DFT results

r²SCAN predicts that orthorhombic FeNi<sub>2</sub>Pt<sub>6</sub> (Fmmm) has a states at the Fermi level per eV per atom of its element (Fe 3d) of 0.21, a states at the Fermi level per eV per atom of its element (Ni 3d) of 0.76 and a states at the Fermi level per eV per atom of its element (Pt 5d) of 0.41.